compound & space group & case & method & remark & incompressibility [GPa] & lab value \\
\hline
MnPtCuNi$_{5}$ intermetallic & Pmmm & - & SevenNet-0 (machine-learned potential) & - & 175 & - \\
TiVC$_{2}$ (titanium vanadium carbide) & P4/mmm & - & PET-OMat-S (machine-learned potential) & - & 280 & - \\
TiVGe$_{4}$ (titanium vanadium germanide) & F222 & - & PET-OMAD-S (machine-learned potential) & - & 127 & - \\
MgZn5STe5 & P3m1 & - & PET-MAD-S 1.6 (machine-learned potential) & - & 47 & - \\
Co$_{7}$Cu$_{3}$ intermetallic & P3m1 & - & EAM (force field) & - & 159 & - \\
TiSiO$_{4}$ & F-43m & on the lattice of SnSiO4 & r2SCAN meta-GGA & - & 86 & - \\
BiGaO3 & Imma & - & SevenNet-l3i5 (machine-learned potential) & - & 149 & - \\
ordered Ta$_{0.5}$Nb$_{0.5}$C & P4/mmm & - & GGA-PBEsol & - & 334 & - \\
spinel CdAl$_{2}$Se$_{4}$ & - & - & GGA-PBE & - & 63 & CdAl2Se4 (defect chalcopyrite, I-4): bulk modulus 52.1 GPa (second-order Birch-Murnaghan fit, high-pressure X-ray diffraction) \\
Mn$_{2}$Co$_{4}$GaSi (manganese cobalt gallium silicide) & R-3m & - & MACE-MPA-0 (machine-learned potential) & - & 186 & - \\
FeCo2Pt2 & I4/mmm & - & MACE-MPA-0 (machine-learned potential) & - & 210 & - \\
YAu4In & F-43m & - & PET-OMat-S (machine-learned potential) & - & 104 & - \\
PtAg3 & Pnnm & - & EAM (force field) & - & 137 & - \\
TiWRu$_{2}$ intermetallic & P4/mmm & - & MACE-MPA-0 (machine-learned potential) & - & 279 & - \\
CaMg$_{2}$Sb$_{2}$ (calcium magnesium antimonide) & P-3m1 & on the lattice of CaMg2Bi2 & PET-OMAD-S (machine-learned potential) & - & 32 & - \\
MoO$_{3}$ (molybdenum oxide) & Pm-3m & - & GGA-PBE & - & 210 & - \\
TiPt$_{3}$Si$_{3}$Ge & Pm & - & PET-MAD-S 1.6 (machine-learned potential) & - & 146 & - \\
SnSi3 & R3m & - & GGA-PBEsol & - & 73 & - \\
VHfCN & R3m & - & SevenNet-l3i5 (machine-learned potential) & - & 309 & - \\
α-W & - & - & r2SCAN meta-GGA & - & 330 & bulk modulus 300 GPa (single crystal, from single-crystal elastic constants) \\
GaAlAsSb & R3m & - & GGA-PBEsol & - & 61 & - \\
Y$_{2}$AsTe$_{2}$S & P-3m1 & - & SevenNet-0 (machine-learned potential) & doubtful: it relaxed to a cell whose proportions differ from the given one's by over 8% & 75 & - \\
InAsO4 & Cmcm & - & GGA-PBE & - & 74 & - \\
ordered Sn$_{0.5}$Ge$_{1.5}$SiN$_{4}$ & Pm & - & MACE-MPA-0 (machine-learned potential) & - & 148 & - \\